Computed values

Q: What does harmonic transition-state theory on rev-vdW-DF2 give for the HCOOH* fragmentation step giving HCO* + OH* on an Ru(101̄5) slab (remark: this method missed its lab check on barriers)?
A: The log10 k_fwd (s⁻¹) at 200 °C is 9.0, the log10 k_fwd (s⁻¹) at 300 °C is 9.8, the log10 k_fwd (s⁻¹) at 400 °C is 10.3, the log10 of the reverse rate constant in s⁻¹ at 300 °C, per site at unit coverages is -0.3 and the common logarithm of the reaction probability per molecule striking the surface from the gas at 300 °C is 0.0.

Q: What does harmonic transition-state theory on optB88-vdW//rev-vdW-DF2 give for the reaction Ti(N(CH3)2)* → Ti(CH3NCH2)* + H* on Si/Ti-terminated Ti5Si3(0001) (remark: the same calculation in rev-vdW-DF2 missed its lab check on barriers; the program warned about an electronic state)?
A: The log10 k_fwd (s⁻¹) at 200 °C is 13.0, the log10 k_fwd (s⁻¹) at 300 °C is 13.1, the log10 k_fwd (s⁻¹) at 400 °C is 13.1 and the log10 of the reverse rate constant in s⁻¹ at 300 °C, per site at unit coverages is -1.1.

Task: estimate the harmonic transition-state theory on rev-vdW-DF2 result for the reaction cyclo[CH2CHCHCHCHCH]* → C6H6* + H* on Ir(111) (remark: this method missed its lab check on barriers).
Answer: log10 k_fwd (s⁻¹) at 200 °C 9.3, log10 k_fwd (s⁻¹) at 300 °C 9.9, log10 k_fwd (s⁻¹) at 400 °C 10.4 and log10 of the reverse rate constant in s⁻¹ at 300 °C, per site at unit coverages 4.9

Task: estimate the harmonic transition-state theory on RPBE//rev-vdW-DF2 result for the reaction cyclo[C(CH₂CH₃)CH₂CH₂CH₂CH]* → cyclo[C(CH₂CH₃)CH₂CH₂CHCH]* + H* on Al-terminated RuAl(100) (remark: the reactant is unbound in this method, so this means little).
Answer: log10 k_fwd (s⁻¹) at 200 °C 4.3, log10 k_fwd (s⁻¹) at 300 °C 5.8 and log10 k_fwd (s⁻¹) at 400 °C 7.0

Task: estimate the harmonic transition-state theory on r2SCAN+rVV10//rev-vdW-DF2 result for the Mo(PF₃)₆* fragmentation step giving Mo(PF₃)₅* + PF₃* on an Mo(110) slab (remark: the same calculation in rev-vdW-DF2 missed its lab check on barriers; only an estimate, as no saddle converged; a reactant or product has no intact minimum; further bonds break past the saddle).
Answer: log10 k_fwd (s⁻¹) at 200 °C 2.8, log10 k_fwd (s⁻¹) at 300 °C 4.5, log10 k_fwd (s⁻¹) at 400 °C 5.6 and common logarithm of the reaction probability per molecule striking the surface from the gas at 300 °C -8.5

Q: What does harmonic transition-state theory on rev-vdW-DF2 give for the reaction iPr-dad* → CH3CH(CH3)NCHCHNC(CH3)CH3* + H* on Al/Ni-terminated NiAl(110) (iPr-dad: 1,4-diisopropyl-1,4-diazabutadiene) (remark: this method missed its lab check on barriers)?
A: The log10 k_fwd (s⁻¹) at 200 °C is 6.7, the log10 k_fwd (s⁻¹) at 300 °C is 7.8, the log10 k_fwd (s⁻¹) at 400 °C is 8.5, the log10 of the reverse rate constant in s⁻¹ at 300 °C, per site at unit coverages is 7.8 and the common logarithm of the reaction probability per molecule striking the surface from the gas at 300 °C is 0.0.

Task: estimate the harmonic transition-state theory on r2SCAN+rVV10//rev-vdW-DF2 result for the H₂O* + I* → HI* + OH* step on the (111) surface of Ni (remark: the same calculation in rev-vdW-DF2 missed its lab check on barriers).
Answer: log10 of the forward rate constant in site⁻¹ s⁻¹ at 200 °C and unit coverages -6.9, log10 of the forward rate constant in site⁻¹ s⁻¹ at 300 °C and unit coverages -3.7, log10 of the forward rate constant in site⁻¹ s⁻¹ at 400 °C and unit coverages -1.4 and log10 of the reverse rate constant in s⁻¹ at 300 °C, per site at unit coverages 9.5

Q: What does harmonic transition-state theory on RPBE//rev-vdW-DF2 give for the reaction SiCl₂CH₂CHCH₂* → CH₂CHCH₂* + SiCl₂* on Ni-terminated δ-Ni₂Si(100) (axes b < a < c)?
A: The log10 k_fwd (s⁻¹) at 200 °C is 1.8, the log10 k_fwd (s⁻¹) at 300 °C is 3.7, the log10 k_fwd (s⁻¹) at 400 °C is 5.0 and the log10 of the reverse rate constant in s⁻¹ at 300 °C, per site at unit coverages is 5.1.